First-principles data

## CdTl$_{3}$Br$_{2}$Cl$_{3}$ (C2/m, no. 12)
r2SCAN+rVV10 results
theoretical band gap: 2.4 eV

## Pt$_{2}$NiFe (P4/mmm, no. 123)
r2SCAN results
theoretical band gap: 0.0 eV

## Si$_{2}$ON$_{2}$ (Imm2, no. 44)
HSE06 results
theoretical band gap: 6.4 eV

## Ba7Cu8HgSi16O48 (C2)
HSE06 results
theoretical band gap: 3.6 eV